DFT results

Ge3Si3N8 (R3), C substituting for N (next to 2 Ge and 1 Si), 1 in 16 by GGA-PBE -> lattice constant a 9.465 Å, lattice constant c 5.856 Å, mean distance from the doped site to its 3 nearest neighbours 1.881 Å, change in volume per atom 1.094 %
W4Ge3Si5 (Cm), Mo substituting for W (site 2 of 4), 1 in 12 by GGA-PBEsol -> lattice constant a 8.585 Å, lattice constant b 3.240 Å, lattice constant c 12.57 Å, mean distance from the doped site to its 10 nearest neighbours 2.654 Å, change in volume per atom -0.049 %
monoclinic Hf3Zr2S9Se (Cm), substitutional I impurity at the S site (site 4 of 9), 1/18 substitution by rVV10 -> lattice constant a 32.09 Å, lattice constant b 3.697 Å, lattice constant c 6.040 Å, mean distance from the doped site to its 3 nearest neighbours 2.997 Å, change in volume per atom 2.889 %
hexagonal TaW2MoS8 (P-6m2), substitutional As impurity at the S site (site 4 of 4), 1/24 substitution by PBE+D3(BJ) -> lattice constant a 3.185 Å, lattice constant c 24.27 Å, mean distance from the doped site to its 3 nearest neighbours 2.644 Å, change in volume per atom 0.389 %
orthorhombic Sn2GeSiO8 (Cmm2) by GGA-PBE -> lattice constant a 6.485 Å, lattice constant b 6.501 Å, lattice constant c 6.060 Å
monoclinic SbAs4 (C2/m), substitutional Bi impurity at the Sb site, 1/6 substitution by GGA-PBE -> lattice constant a 7.693 Å, lattice constant b 3.939 Å, lattice constant c 16.25 Å, mean distance from the doped site to its 6 nearest neighbours 3.107 Å, change in volume per atom 0.936 %
orthorhombic AlGa2P3 (Cmc21) by GGA-PBE -> lattice constant a 11.65 Å, lattice constant b 6.723 Å, lattice constant c 6.391 Å, density 3.442 g/cm³, mean distance to the nearest neighbour 2.379 Å, shortest distance between two atoms 2.377 Å
ruthenium (Ru), (111) slab, around 13 Å in thickness by DFT-LDA -> lattice constant a 2.652 Å, mean distance to the nearest neighbour 2.603 Å, height between the outermost atoms 10.68 Å
orthorhombic TiCo3Al2 (Pmma) by GGA-PBE -> lattice constant a 5.787 Å, lattice constant b 2.917 Å, lattice constant c 8.646 Å
trigonal WMoS3Se (P3m1) by rev-vdW-DF2 -> lattice constant a 3.200 Å, lattice constant c 12.55 Å
1T-TiTe2 (P-3m1), under -1.6% of biaxial strain in the (0001) plane by rev-vdW-DF2 -> lattice constant a 3.693 Å, lattice constant c 6.591 Å [experimental value: unstrained TiTe2 (CdI2 type, P-3m1): a = 3.76, c = 6.52 Å]
tetragonal WGeSi (I4mm), substitutional Al impurity at the Ge site, 20% Al-doped by GGA-PBEsol -> lattice constant a 3.246 Å, lattice constant c 8.044 Å, mean distance from the doped site to its 10 nearest neighbours 2.663 Å, change in volume per atom -0.002 %
Hf4S2Se3Te3 (P3m1) by PBE+D3(BJ) -> lattice constant a 3.743 Å, lattice constant c 24.96 Å
MgPb3I8 (P2/m) by PBE+D3(BJ) -> lattice constant a 6.931 Å, lattice constant b 4.405 Å, lattice constant c 15.64 Å
tetragonal MoWO6 (P4mm), substitutional P impurity at the O site (next to 1 W), +1.5% equibiaxial strain parallel to (001), P doping level 16.7% by GGA-PBEsol -> lattice constant a 5.384 Å, lattice constant c 4.938 Å, mean distance from the doped site to its nearest neighbour 2.266 Å, change in volume per atom 26.02 %
ScInO3 (R3c), Zn substituting for In, 1 in 8 by GGA-PBEsol -> lattice constant a 5.390 Å, lattice constant c 14.41 Å, mean distance from the doped site to its 6 nearest neighbours 2.141 Å, change in volume per atom -0.932 %